First-principles data

r2SCAN+rVV10 gives rhombohedral Tl<sub>2</sub>SrMgCl<sub>6</sub> in R-3, rhombohedral a quadrupole coupling size (Cl) of 8.00 MHz and a highest NQR line (Cl) of 4.01 MHz. DFT (r2SCAN) predicts that orthorhombic YAgIn in Pnma, orthorhombic has a quadrupole coupling size (In) of 232 MHz and a highest NQR line (In) of 38.6 MHz. DFT (r2SCAN) predicts that orthorhombic Ca<sub>2</sub>RuP<sub>4</sub> in Pbca, orthorhombic has a quadrupole coupling size (Ru) of 134 MHz and a highest NQR line (Ru) of 40.0 MHz. DFT (r2SCAN) predicts that orthorhombic Ca<sub>2</sub>Ru<sub>5</sub>B<sub>4</sub> in Fmmm, orthorhombic has a quadrupole coupling size (B) of 0.936 MHz and a highest NQR line (B) of 0.486 MHz. DFT (r2SCAN) gives BaEuCd4 in P6/mmm a quadrupole coupling size (Eu) of 202 MHz, a highest NQR line (Eu) of 60.6 MHz, a field gradient Vzz (Cd) of 12.4 ×10²¹ V/m² and a field gradient's asymmetry (Cd) of 0.05. DFT (r2SCAN) gives cubic BaAuGa in P2<sub>1</sub>3, cubic a quadrupole coupling size (Ga) of 36.0 MHz and a highest NQR line (Ga) of 18.0 MHz. DFT (r2SCAN) gives rhombohedral MgGa<sub>12</sub>Al<sub>6</sub> in R-3m, rhombohedral a quadrupole coupling size (Al) of 2.44 MHz and a highest NQR line (Al) of 0.706 MHz. DFT (r2SCAN) gives cubic Ba<sub>2</sub>AmOsO<sub>6</sub> in Fm-3m, cubic a quadrupole coupling size (O) of 3.29 MHz and a highest NQR line (O) of 0.987 MHz. DFT (r2SCAN) gives LaRuRh2B in P4/mmm a quadrupole coupling size (B) of 0.208 MHz and a highest NQR line (B) of 0.104 MHz. r2SCAN+rVV10 predicts that cubic Cs<sub>3</sub>SbO<sub>3</sub> in P2<sub>1</sub>3, cubic has a quadrupole coupling size (O) of 4.90 MHz and a highest NQR line (O) of 1.46 MHz. DFT (r2SCAN) predicts that Sr2NiPd3Sb4 in P-4m2 has a quadrupole coupling size (Ni) of 4.03 MHz and a highest NQR line (Ni) of 2.01 MHz. r2SCAN+rVV10 predicts that tetragonal CaCoP in P4/nmm, tetragonal has a quadrupole coupling size (Co) of 15.9 MHz, a highest NQR line (Co) of 3.41 MHz, a field gradient Vzz (P) of 1.20 ×10²¹ V/m² and a field gradient's asymmetry (P) of 0.00. DFT (r2SCAN) predicts that rhombohedral AuOCl (gold oxychloride) in R-3, rhombohedral has a quadrupole coupling size (Cl) of 60.7 MHz and a highest NQR line (Cl) of 30.4 MHz. DFT (r2SCAN) predicts that Al2AsS4 in P4/nnc has a quadrupole coupling size (S) of 8.80 MHz and a highest NQR line (S) of 4.90 MHz. r2SCAN+U gives cubic BiCu<sub>3</sub>Co<sub>4</sub>O<sub>12</sub> in Im-3, cubic a quadrupole coupling size (Co) of 12.3 MHz, a highest NQR line (Co) of 2.44 MHz, a field gradient Vzz (O) of -12.8 ×10²¹ V/m², a field gradient's asymmetry (O) of 0.12, a quadrupole coupling size (O) of 7.91 MHz and a highest NQR line (O) of 2.36 MHz. DFT (r2SCAN) predicts that Hf4PtGa in P4/mcc has a quadrupole coupling size (Ga) of 30.1 MHz and a highest NQR line (Ga) of 15.0 MHz. DFT (r2SCAN) gives La3As2O7Br in P42/mnm a quadrupole coupling size (Br) of 22.3 MHz and a highest NQR line (Br) of 11.4 MHz. DFT (r2SCAN) gives orthorhombic CaCu<sub>2</sub>O<sub>3</sub> in Pmmn, orthorhombic a quadrupole coupling size (Cu) of 24.0 MHz and a highest NQR line (Cu) of 12.3 MHz. r2SCAN+rVV10 predicts that KGaBiH in P3m1 has a quadrupole coupling size (Ga) of 21.4 MHz, a highest NQR line (Ga) of 10.7 MHz, a field gradient Vzz (Bi) of -42.9 ×10²¹ V/m², a field gradient's asymmetry (Bi) of 0.00, a quadrupole coupling size (Bi) of 438 MHz and a highest NQR line (Bi) of 72.9 MHz. r2SCAN+rVV10 predicts that orthorhombic BaPtBiSb in Cmcm, orthorhombic has a quadrupole coupling size (Bi) of 700 MHz, a highest NQR line (Bi) of 112 MHz, a field gradient Vzz (Sb) of -16.1 ×10²¹ V/m², a field gradient's asymmetry (Sb) of 0.27, a quadrupole coupling size (Sb) of 212 MHz and a highest NQR line (Sb) of 62.7 MHz. DFT (r2SCAN) gives SrPd2CuGa4 in R-3m a quadrupole coupling size (Pd) of 25.6 MHz, a highest NQR line (Pd) of 7.69 MHz, a field gradient Vzz (Cu) of -0.96 ×10²¹ V/m², a field gradient's asymmetry (Cu) of 0.00, a quadrupole coupling size (Cu) of 5.13 MHz and a highest NQR line (Cu) of 2.57 MHz. DFT (r2SCAN) gives MgNiIr2B in P4/mmm a quadrupole coupling size (Ni) of 9.30 MHz, a highest NQR line (Ni) of 4.65 MHz, a field gradient Vzz (B) of 0.55 ×10²¹ V/m², a field gradient's asymmetry (B) of 0.00, a quadrupole coupling size (B) of 0.536 MHz and a highest NQR line (B) of 0.268 MHz. r2SCAN+U gives triclinic CrV(P<sub>2</sub>O<sub>7</sub>)<sub>2</sub> in P1, triclinic a quadrupole coupling size (V) of 4.02 MHz and a highest NQR line (V) of 0.837 MHz. r2SCAN+rVV10 predicts that monoclinic K<sub>3</sub>NaTh<sub>2</sub>Te<sub>6</sub> in C2/m, monoclinic has a quadrupole coupling size (Th) of 575 MHz and a highest NQR line (Th) of 152 MHz. r2SCAN+rVV10 predicts that monoclinic InSb<sub>2</sub>S<sub>4</sub>I in C2/m, monoclinic has a quadrupole coupling size (Sb) of 191 MHz, a highest NQR line (Sb) of 54.9 MHz, a field gradient Vzz (I) of 26.2 ×10²¹ V/m², a field gradient's asymmetry (I) of 0.51, a quadrupole coupling size (I) of 435 MHz and a highest NQR line (I) of 125 MHz. DFT (r2SCAN) predicts that 6H-perovskite Ba<sub>3</sub>InRu<sub>2</sub>O<sub>9</sub> has a quadrupole coupling size (Ru) of 102 MHz and a highest NQR line (Ru) of 30.5 MHz. r2SCAN+U gives monoclinic CsNiO<sub>2</sub> in C2/m, monoclinic a quadrupole coupling size (Ni) of 45.8 MHz and a highest NQR line (Ni) of 24.0 MHz. DFT (r2SCAN) predicts that MgB2S4O16 in C2/c has a quadrupole coupling size (B) of 0.363 MHz and a highest NQR line (B) of 0.187 MHz. r2SCAN+rVV10 predicts that orthorhombic CsCu<sub>2</sub>TaS<sub>4</sub> in Ama2, orthorhombic has a quadrupole coupling size (Ta) of 815 MHz and a highest NQR line (Ta) of 174 MHz. DFT (r2SCAN) predicts that rhombohedral TiV(PO<sub>4</sub>)<sub>3</sub> in R3c, rhombohedral has a quadrupole coupling size (V) of 0.979 MHz, a highest NQR line (V) of 0.210 MHz, a field gradient Vzz (P) of 2.04 ×10²¹ V/m² and a field gradient's asymmetry (P) of 0.96. DFT (r2SCAN) gives La3RuN in Pnma a quadrupole coupling size (N) of 0.200 MHz and a highest NQR line (N) of 0.173 MHz. DFT (r2SCAN) predicts that tetragonal La<sub>2</sub>Ag<sub>4</sub>Zn<sub>3</sub>In in P-4m2, tetragonal has a quadrupole coupling size (In) of 183 MHz and a highest NQR line (In) of 30.6 MHz.